First-principles data

## dissociation of adsorbed Al(CH3)2BrCl into adsorbed Al(CH3)2Br and an adsorbed Cl atom on Al-terminated γ-TiAl(110)
RPBE//rev-vdW-DF2 results
remark: this method puts whole depositions too far uphill
ΔE_r (each adsorbed species calculated separately): 0.19 eV

## otherwise H-covered 4H-SiC(000-1), reaction BH2* → BH* + H* (decomposition of an adsorbed fragment; the group's H moves to a surface C atom that is two bonds from its site) at two neighbouring top atoms (C-BH2 and bare C), A = 0.98 nm² per surface cell
ωB97M-V//r2SCAN+rVV10 with a CCSD(T) cluster correction results
remark: not checked against measurements
reaction energy (ΔE_rxn): -0.07 eV

## reaction SiH3SiH2SiH2* → SiH3SiH2* + SiH2* on Si-terminated IrSi(011) (axes b < a < c)
r2SCAN+rVV10//rev-vdW-DF2 results
remark: not checked against measurements; an adsorbate has partly split
ΔE_r (each adsorbed species calculated separately): -1.41 eV

## reaction Ni(dmap)2* + O* → Ni(CH3N(CH2)CH2CH(CH3)O)(dmap)* + OH* on Ni(111), dmap: 1-dimethylamino-2-propoxide
rev-vdW-DF2 results
remark: this method puts whole depositions too far uphill
ΔE_r (each adsorbed species calculated separately): -0.14 eV

## RhCl3* + B* → RhCl2* + BCl* on Rh(111)
optB88-vdW//rev-vdW-DF2 results
remark: this method puts whole depositions too far uphill
ΔE_r (each adsorbed species calculated separately): -0.56 eV

## Cl-terminated Si0.5Ge0.5(100)-(2×1) (one Cl per dimer atom), reaction Cl* + SiHCl3 → H* + SiCl4, A = 1.22 nm² per cell
r2SCAN+rVV10 results
remark: not checked against measurements; one random arrangement of the alloy
reaction energy from the separated reactants to the adsorbed products: -0.54 eV
ΔE_rxn (separated reactants → separated products): -0.21 eV
desorption energy of the gaseous by-product: 0.33 eV

## amorphous SiO2 film surface with an areal OH density of 4.1/nm², reaction OH* + EtOH → OEt* + H2O (EtOH = ethanol), A = 1.45 nm² per cell
optB88-vdW//r2SCAN+rVV10 results
remark: not checked against measurements; one patch of a glass that a learned potential made; the slab has a lower form
ΔE_rxn (separated reactants → separated products): -0.21 eV

## amorphous Ta2O5 film surface with an areal OH density of 4.7/nm², reaction Hf(NO3)4 → Hf(NO3)3* + NO3* (with one of the surface's OH pulled off it and onto the Hf), A = 1.27 nm² per cell
r2SCAN+rVV10 results
remark: not checked against measurements; one patch of a glass that a learned potential made; the slab has a lower form
reaction energy from the separated reactants to the adsorbed products: -1.86 eV

## C2H2* → 2 CH* on Cu(111)
RPBE//rev-vdW-DF2 results
remark: not checked against measurements
ΔE_r (each adsorbed species calculated separately): 1.82 eV

## clean (110) facet of Mo, reaction MoO2Cl2 → MoO2Cl* + Cl* at a full inhibitor layer of hexanethiol (bound by HexSH → C6H13* + S* + ½ H2; 2.6 per nm²), A = 1.54 nm² per cell
r2SCAN+rVV10 results
remark: not checked against measurements; the inhibitors move aside, over an unknown barrier
reaction energy from the separated reactants to the adsorbed products: -2.59 eV

## hydroxylated monoclinic HfO2(-111) slab with surface densities of 2.3 terminal OH, 2.3 bridging OH and 2.3 H2O per nm², etch step HCl(g) → Cl (on 1 Hf) + H (on 1 O) (HCl splitting its H-Cl bond, starting over Hf and O), surface area of 1.31 nm² per cell
HSE06-D3(BJ)//r2SCAN+rVV10 results
remark: not checked against measurements
reaction energy relative to the separated reactants: -1.61 eV
energy of the lowest-lying product found for the same dissociation relative to the separated reactants (connectivity may differ from that written): -1.77 eV

## reaction of adsorbed H2O with adsorbed I to form adsorbed HI and OH on silicon-terminated RhSi(011) (MnP-type structure with b < a < c)
RPBE//rev-vdW-DF2 results
remark: not checked against measurements
ΔE_r (each adsorbed species calculated separately): 0.26 eV

## amorphous Al2O3 with 7.2 OH per nm², reaction Mo(C6H6)2 → Mo(C6H6)* + C6H6 at a full inhibitor layer of acetic acid (bound by AcOH + OH* → C2H3O2* + H2O; 5.4 per nm²), less one molecule per cell,, 1.11 nm² cell
r2SCAN+rVV10 results
remark: not checked against measurements; a structure isn't fully relaxed; one patch of a glass that a learned potential made; the reference layer relaxed to a lower form; the separated products may be too high; the slab has a lower form
ΔE_rxn (separated reactants → separated products): 2.23 eV

## otherwise clean Si(001)-2×1, strained by +3.0% in its plane, reaction SiH2* → SiH* + H* (decomposition of an adsorbed fragment; the group's H moves to a surface Si atom that is two bonds from its site) bridging the two atoms of one dimer (Si and Si), 2.51 nm² cell
HSE06-D3(BJ)//r2SCAN+rVV10 results
remark: not checked against measurements; a bare dimer is flat rather than buckled in some state; on this stretched face a flat dimer may be lower; the path was followed in a higher electronic state
reaction energy (ΔE_rxn): 0.15 eV

## BH3* + Cl* → BH2* + HCl* on Ir(111)
rev-vdW-DF2 results
remark: not checked against measurements
ΔE_r (each adsorbed species calculated separately): 1.18 eV

## amorphous TiO2 with 4.1 OH per nm², reaction [C4H9S]* + HfCl4 → Cl* + [C4H9S]HfCl3 at a full inhibitor layer of butanethiol (bound by BuSH + OH* → C4H9S* + H2O; 2.7 per nm²), 1.46 nm² cell
r2SCAN+rVV10 results
remark: not checked against measurements; one patch of a glass that a learned potential made
ΔE_rxn (separated reactants → separated products): 0.50 eV